Calculated properties

Within B3LYP-D4/C-PCM, TiO2 etching by aqueous HF2⁻ plus NH4⁺ (cluster Ti(OH)3-OTi(OH)3, Ti-O bond broken) (3 additional explicit water molecules, 1 M preassociated etchant, incoming ligand binds to the metal first) (remark: this method missed its lab check; the metal has fewer neighbors than in many solids, so may react far more easily than its film; the metal may hold too few waters; ωB97M-V's barriers on metals are below measured ones; forms with a further bridge, which can be much lower, were left out) is found to have a ΔG at 25 °C from the lower to the upper of the two points defining the ωB97M-V barrier of 60.7 kJ mol⁻¹.
Ge–Si oxidation by H2O2(aq) in SiGe modeled as the Ge(OH)3-SiH3 cluster (stepwise oxidative pathway, 1 M etchant, 3 added explicit waters) was studied in LC-ωPBE-D3(BJ)/SMD//B3LYP-D4 (remark: this method missed its lab check), where its ΔG of the reactant complex vs. separated reactants (25 °C) equals 21.3 kJ mol⁻¹, its ΔG‡(TS1) relative to separated reactants (Si–O formation + 2 H transfers, 25 °C) equals 77.6 kJ mol⁻¹, its G_rel of the first intermediate (uncleaved bond) at 25 °C, referenced to the free reactants equals 79.5 kJ mol⁻¹, its Gibbs free energy of TS2 (Ge–Si bond cleavage with H transfer) relative to the separated reactants at 25 °C equals 92.3 kJ mol⁻¹, its ΔG(INT2) vs. separated reactants (bond broken, site left vacant, 25 °C) equals 22.6 kJ mol⁻¹ and its free energy of the third transition state (Si–O bond forming, hydrogen transfer) with respect to the isolated reactants at 25 °C equals 72.1 kJ mol⁻¹.